Calculated properties

We ran r2SCAN on LiMnPdGe (space group F-43m) and found that its volume is 14 A^3/atom.